Simulation summary

Formula & Symmetry & System & Functional & Remark & Substitutional energy [eV] \\
\hline
Ba2Y2Ge2O & I4/mmm & P substituting for O, 1 in 5 & DFT-r2SCAN & - & 4.68 \\
Mg3Rh3In & R-3m & Ir substituting for Rh, 1 in 12 & DFT-r2SCAN & - & 0.38 \\
GaMn$_2$Zn & No. 123 & tin on the gallium site ($\mathrm{Sn_{Ga}}$), site fraction 1/8 & PET-OMat-S (machine-learned potential) & - & 0.69 \\
ordered In$_{0.75}$Ga$_{0.25}$As & No. 25 & aluminum on the indium site ($\mathrm{Al_{In}}$) (site 2 of 2), site fraction 1/12 & DFT-r2SCAN & - & -0.42 \\
4H-germanium & - & substitutional sulfur atom ($\mathrm{S_{Ge}}$) (site 1 of 2), site fraction 1/32 & DFT-r2SCAN & doubtful & 1.03 \\
B2 CoGa & - & cadmium on the gallium site ($\mathrm{Cd_{Ga}}$), site fraction 1/16 & DFT-PBEsol & - & 1.48 \\
A15 trimolybdenum silicide & No. 223 & antimony on the silicon site ($\mathrm{Sb_{Si}}$), site fraction 1/8 & r2SCAN+D3(BJ)-ATM & - & 1.88 \\
AlAuTi & No. 107 & indium on the aluminum site ($\mathrm{In_{Al}}$), site fraction 1/9 & OFR2 & doubtful: it includes the strain energy of another functional's geometry & 0.74 \\
WVS3Se & P3m1 & P substituting for S (site 1 of 6), 1 in 18 & BEEF-vdW & - & 1.74 \\
CaO$_7$Ti$_2$Zr & No. 5 & phosphorus on the oxygen site ($\mathrm{P_{O}}$) (site 3 of 4), site fraction 1/21 & DFT-r2SCAN & - & 6.12 \\
TaSi$_2$ (tantalum disilicide) & No. 153 & beryllium on the silicon site ($\mathrm{Be_{Si}}$), site fraction 1/18 & PET-MAD-S 1.6 (machine-learned potential) & - & 0.54 \\
GeHgK$_2$Se$_4$ & No. 121 & iodine on the selenium site ($\mathrm{I_{Se}}$), site fraction 1/16 & PET-OMat-S (machine-learned potential) & - & 0.12 \\
ZrIr2Ni & P4/mmm & Ag substituting for Ni, 1 in 8 & MACE-MPA-0 (machine-learned potential) & - & 1.13 \\
In$_2$NiTe$_4$ & No. 82 & platinum on the nickel site ($\mathrm{Pt_{Ni}}$), site fraction 1/5 & AM05 & doubtful: it includes the strain energy of another functional's geometry & 0.04 \\
Ti2SiMoC4 & P3m1 & Pb substituting for Si (site 1 of 2), 1 in 6 & DFT-HSE06 & - & 2.31 \\
F$_3$Nb$_2$O$_2$ & No. 15 & nitrogen on the oxygen site ($\mathrm{N_{O}}$), site fraction 1/8 & r2SCAN+D3(BJ) & doubtful: it includes the strain energy of another functional's geometry & 2.49 \\